First-principles data

Q: What does ωB97M-V/SMD//B3LYP-D4 give for transition state no. 3 in the aqueous HF2⁻ reaction that cleaves the homonuclear Si-Si bond of Si(SiH3)F2-SiH3, a silicon cluster model (2 further explicit waters, etchant at 1 mol/L, associative path; at this point: Si-O forms and 3 H transfers)?
A: The intrinsic atomic orbital charge on the central Si is 1.65 e, the intrinsic atomic orbital charge on the leaving Si is -0.14 e and the Si-O Wiberg bond order (forming bond) is 0.12.

Q: What does ωB97M-V/SMD//B3LYP-D4 give for transition state no. 3 in the aqueous OH⁻ reaction that cleaves the homonuclear Si-Si bond of Si(SiH3)(OH)2-SiH3, a silicon cluster model (1 further explicit water, etchant at 1 mol/L, associative path; at this point: H transfer)?
A: The intrinsic atomic orbital charge on the central Si is 1.56 e and the intrinsic atomic orbital charge on the leaving Si is 0.00 e.

Task: estimate the ωB97M-V/SMD//B3LYP-D4 result for the second intermediate in the aqueous cleavage of the Si-Si bond of SiH(OH)-SiH2 in the ring SiH(OH)(SiH2)4 (a cluster model of amorphous silicon) by OH⁻ (3 further explicit waters, etchant at 1 mol/L, associative path; at this point: with the bond broken and a new group on the center).
Answer: intrinsic atomic orbital charge on the central Si 1.23 e and intrinsic atomic orbital charge on the leaving Si -0.32 e

Q: What does ωB97M-V/SMD//B3LYP-D4 give for the second intermediate in the aqueous cleavage of the Si-Si bond of SiF2-Si on an edge of a ten-atom cage cut from silicon and capped with H, as on a (100) face (a cluster model of silicon) by HF2⁻ with NH4⁺ (3 further explicit waters, etchant at 1 mol/L, its parts already together, associative path; at this point: with the bond broken and a new group on the center)?
A: The intrinsic atomic orbital charge on the central Si is 1.69 e and the intrinsic atomic orbital charge on the leaving Si is -0.41 e.

Task: estimate the ωB97M-V/SMD//B3LYP-D4 result for the second intermediate in the aqueous cleavage of the Si-Si bond of Si(SiH3)2F-SiH3 (a cluster model of silicon) by water (helped by NH3) (3 further explicit waters, etchant at 1 mol/L, associative path; at this point: with the bond broken and a new group on the center).
Answer: intrinsic atomic orbital charge on the central Si 1.10 e, intrinsic atomic orbital charge on the leaving Si -0.25 e and Si-O Wiberg bond order (new bond) 0.79

Q: What does ωB97M-V/SMD//B3LYP-D4 give for the intermediate in the aqueous cleavage of the Si-Si bond of Si(OH)3-Si(GeH3)3 (a cluster model of SiGe) by water (3 further explicit waters, in pure water, direct path with no adduct; at this point: with the bond broken and a new group on the center)?
A: The intrinsic atomic orbital charge on the central Si is 1.96 e and the intrinsic atomic orbital charge on the leaving Si is -0.40 e.

Task: estimate the ωB97M-V/SMD//B3LYP-D4 result for the intermediate in the aqueous cleavage of the Si-Si bond of Si(SiH3)(OH)2-SiH3 (a cluster model of silicon) by water (2 further explicit waters, in pure water, direct path with no adduct; at this point: with the bond broken and a new group on the center).
Answer: intrinsic atomic orbital charge on the central Si 1.54 e and intrinsic atomic orbital charge on the leaving Si -0.24 e

Q: What does ωB97M-V/SMD//B3LYP-D4 give for the third transition state in the aqueous cleavage of the Si-Si bond of SiH3-SiH3 (a cluster model of silicon) by water (4 further explicit waters, in pure water, associative path; at this point: 2 H transfers)?
A: The intrinsic atomic orbital charge on the central Si is 1.01 e and the intrinsic atomic orbital charge on the leaving Si is -0.15 e.